Computed values

Task: estimate the DFT-PBEsol result for SnRaCl₅F [#8].
Answer: average volume per atom 26.5 Å³/atom

Task: estimate the DD-PBE0 result for HgCdSb₄S₈ [#12].
Answer: calculated E_gap 1.30 eV

Task: estimate the PET-OMAD-S (machine-learned potential) result for Pt₂NaSe₃ [#166].
Answer: C44 8.21 GPa, VRH Poisson's ratio 0.312, longitudinal sound velocity vl (polycrystalline) 2.576 km s⁻¹, polycrystalline transverse sound velocity 1.345 km s⁻¹ and Debye characteristic temperature from elastic data 159.1 K

Q: What does DFT-r2SCAN give for LaGeN₂F [#63]?
A: The hole effective mass (harmonic mean over directions) is 0.843 m_e and the highest phonon frequency at q = 0 for the cell used in the calculation is 978.5 cm^-1.

Task: estimate the DFT-HSE06 result for SnSTe [#24] (-2% axial strain in the [100] direction) (remark: without LO-TO splitting).
Answer: maximum zone-center phonon frequency (no LO-TO splitting) 336 cm^-1

Q: What does DFT-HSE06 give for MnHf₂ [#139]?
A: The C13 is 66.01 GPa, the C33 is 223.7 GPa, the C44 is 73.87 GPa, the VRH Poisson's ratio is 0.257, the longitudinal sound velocity vl (polycrystalline) is 4.273 km s⁻¹ and the polycrystalline transverse sound velocity is 2.444 km s⁻¹.

Task: estimate the HSE06+BSE result for Mg2OS [Pmmn] (+0.8% biaxial strain in the (001) plane).
Answer: n_BSE(589 nm) 2.277

Task: estimate the DFT-r2SCAN result for SnHf₂ [#65] (biaxially strained by +2% in the (100) plane).
Answer: density of states within about 0.2 eV of the Fermi energy 0.658 states/eV per atom, strain-induced change in total energy 7.166 meV atom⁻¹ and avg. in-plane stress (+ = tension) 2.602 GPa